the aqueous equilibrium [Fe(H2O)6]³⁺ + CH5N ⇌ [Fe(CH5N)(H2O)5]³⁺ + H2O, ligand, in any protonation state: methylamine; PBE0-D3(BJ)/SMD//B3LYP-D4 with 12 explicit outer waters (remark: the same calculation in ωB97M-V/SMD missed its lab check; the method's mean absolute error on like measurements is 2.2 log units); base-10 logarithm of the binding constant K at 25 °C 2.5
bare TiN(100) versus amorphous Si3N4 with 4.3 NH2 and 4.3 NH per nm², initial uptake of (benzene)(1,3-cyclohexadiene)ruthenium after the inhibitor butanethiol (100 Pa; a layer with a one-molecule gap in each cell wherever it stays), precursor at 10 Pa; transition-state theory on optB88-vdW//r²SCAN+rVV10 (no better than guessing on published processes) (remark: r2SCAN+rVV10 missed its lab check on sticking probabilities; first steps on ideal surfaces, not a film's selectivity; one patch of a glass that a learned potential made; the limits are for a further step that takes 1 s or no time; the slab has a lower form; this approach missed its lab check on selectivity; uptake on Si3N4 may be too low; uptake on TiN(100) is rough); lower bound of log10 of the TiN(100)-to-Si3N4 uptake-rate ratio at 150 °C -34.5; lower bound of log10 of the TiN(100)-to-Si3N4 uptake-rate ratio at 250 °C -27.9; lower bound of log10 of the TiN(100)-to-Si3N4 uptake-rate ratio at 350 °C -23.5; upper limit of the base-10 logarithm of the uptake rate on TiN(100) relative to Si3N4 at 150 °C -29.1; upper limit of the base-10 logarithm of the uptake rate on TiN(100) relative to Si3N4 at 250 °C -20.8; upper limit of the base-10 logarithm of the uptake rate on TiN(100) relative to Si3N4 at 350 °C -16.1
monoclinic InGaZnO4 in P2/m, Cr atom occupying a Ga lattice site (CrGa), Ga and Zn ordered in rows, charge +1, spin 1, about Cs symmetry, nucleus: Cr with 5 O at 1.75 to 2.09 Å, part of the defect and with the most spin; DFT-HSE06; Voronoi spin population of the atom 1.949 electrons; s-projected spin magnetization within the atom's PAW sphere 0.016 electrons; p-projected spin magnetization within the atom's PAW sphere 0.011 electrons; d-orbital spin population in the atom's PAW sphere 1.933 electrons
oxygen vacancy in Ru(0001)/amorphous Al2O3/Ru(0001) capacitor stack, 5.4 Å from the electrode's outer plane at interface 1, in the amorphous Al2O3, at a site bonded to 3 Al, 10.5×10¹³ per cm²; LAK (remark: one site in one model; only metastable here; includes a wider rearrangement of the stack; not checked against measurements); formation energy with the electron reservoir at the electrode Fermi level and O2 molecules as the atomic reservoir 6.49 eV; oxygen scavenging energy of this site, with the O ending as an interstitial in the electrode interior (negative = favorable) 7.51 eV; E(O moved to nearer interface) − E(O at this site) 3.50 eV
SiCl3OH adsorbed on Mo/Si-terminated tetragonal MoSi2(110); rev-vdW-DF2; adsorption-induced change in zero-point energy -0.01 eV; Bader net charge Q_ads -0.91 e; adsorption-induced work function shift Δφ for a surface area of 1.25 nm² per adsorbate 0.25 eV; highest harmonic vibrational frequency of the adsorbate 3710 cm-1
non-crystalline HfO2 with 6.7 surface OH groups per square nanometer, reaction O-H* + HfCp2Cl2 → O-Hf(C5H5)2Cl* + HCl (HfCp2Cl2 = dichlorobis(cyclopentadienyl)hafnium) at a full inhibitor layer of aniline (bound by aniline + OH* → C6H6N* + H2O; 4.2 per nm²), 1.19 nm² cell; rev-vdW-DF2//r²SCAN+rVV10 (remark: not checked against measurements; from a constrained structure, not a true saddle; one patch of a glass that a learned potential made); ETS relative to the separated reactants 4.11 eV; activation energy from the adsorbed state 4.74 eV; change in transition-state energy due to the inhibitor (inhibited − uninhibited, most favorable site on each) 4.45 eV
Ir(CO) adsorbed on Ir(111); rev-vdW-DF2; nearest-neighbour distance from adsorbate Ir to surface Ir 2.50 Å; intramolecular Ir–C bond length of the adsorbed species 1.85 Å; intramolecular C–O bond length of the adsorbed species 1.16 Å
reaction of SiHCl3 with HN(CH3)2 to form SiHCl2N(CH3)2 and HCl in the gas phase; transition-state theory with Eckart tunneling on CCSD(T)//ωB97X-D3(BJ) (remark: the same calculation in ωB97M-V missed its lab check on rates); log₁₀[k∞(100 °C)/(cm³ molec⁻¹ s⁻¹)] -17.4; log₁₀[k∞(200 °C)/(cm³ molec⁻¹ s⁻¹)] -16.9; log₁₀[k∞(300 °C)/(cm³ molec⁻¹ s⁻¹)] -16.5; log₁₀[k∞(400 °C)/(cm³ molec⁻¹ s⁻¹)] -16.2
methyl-terminated amorphous SiO2 with residual OH (2.8 Si-CH3 and 1.4 OH per nm²), a model of SiOCH, SnCl4 adsorbed, 1.45 nm² cell; HSE06-D3(BJ)//r²SCAN+rVV10 (remark: not checked against measurements; one patch of a glass that a learned potential made; the slab may have a lower form); molecular E_ads, negative for exothermic adsorption -0.67 eV
amorphous InGaZnO_x (In/Ga/Zn molar ratio 1/3/2), O atom (neighbours Ga at 1.82 Å (which has 4 O), Ga at 1.92 Å (4 O), Zn at 1.99 Å (4 O)), defect-free, quenched sample 5; LAK ΔSCF on r²SCAN geometries (remark: not checked against measurements; a learned potential made the glass); oxygen 1s core-level binding energy minus its mean value in the film without defects -0.38 eV
h-BN in P63/mmc, vacancy of B, at the measured lattice, charge -1, spin 1, about D3h symmetry; DD-PBE0 on HSE06 geometries; net spin magnetization summed over all B sites 0.03 electrons; net spin magnetization summed over all N sites 1.97 electrons
cubic AlSb in F-43m, antiphase boundary on (110), with 10×10²⁰ free holes per cm³; HSE06 on r²SCAN geometries (remark: not checked against measurements; the cell has little or no gap); fault energy per unit area 359 mJ/m²